Computed values

HSE06 gives a (11$\bar{2}$0)-oriented surface of trigonal Al$_{2}$GaSb$_{3}$ (#156) (film 4.4 angstroms in thickness) an electron affinity of 3.50 eV.
optB88-vdW predicts that V substituting for Mo (next to 3 S and 3 Se) in Mo2SSe2Te (P3m1) (25% V) (remark: doubtful: the moment doesn't fit the electron count, so bands are partly filled on this k-mesh) has a net spin moment of the cell of 0.778 μB and a largest spin moment on one atom of 0.860 μB.